[r²SCAN] rhombohedral MoNiO3 [R-3]: unit-cell parameter a = 4.865 angstrom, cell parameter along the c axis = 14.88 angstrom, ρ = 6.619 g/cm³, average nearest-neighbor distance = 1.962 angstrom, shortest center-to-vertex distance in the Ni coordination polyhedron = 1.954 angstrom, maximum distance from Ni to its first-shell neighbors = 2.114 angstrom
[PBEsol] tetragonal InZnCa [I4/mmm]: lowest optical phonon frequency at Γ (imaginary shown as negative) = 43.61 cm⁻¹
[PBE0] trigonal Zn2Cd2S3Te [P3m1]: calculated smallest valence-to-conduction band gap at the same k-point = 1.058 eV
[r²SCAN] tetragonal AlW2Sb3 [P-4m2]: ρ × λ parallel to the c axis = 33.66 10⁻¹⁶ Ω m²
[PBEsol] hexagonal ZnTi4C2Sb [P-6m2], fixed Ti4AuC2Sb cell: intrinsic resistivity at 300 K = 33.0 micro-ohm cm
[PET-OMAD-S (machine-learned potential)] tetragonal AlAg2BSe4 [I-4]: compression modulus = 69 GPa
[HSE06] trigonal HgMnSeTe [P3m1] (remark: not the ground state): maximum atom-resolved spin moment = 4.653 μ_B
[r²SCAN] monoclinic Sc2Ba2O5 [C2/m]: direction-averaged hole mass mh (harmonic mean) = 2.347 m_0, Hill shear modulus = 45.21 GPa, E_Hill = 115.6 GPa, Hill-averaged Poisson ratio = 0.279, isotropic aggregate VP = 5.450 km/s
[GFN1-xTB (tight binding)] SnSi5C6 [P3m1]: cell volume per atom = 11.6 Å3/atom
[PET-OMAD-S (machine-learned potential)] YGa3 [Pm-3m]: compression modulus = 76 GPa
[r²SCAN] orthorhombic SnAg2S2Te [Cmc21]: cell volume per atom = 27.3 Å3/atom
[r²SCAN] cubic SnSrBr6 [Fm-3m]: formation energy = -1.34 eV per atom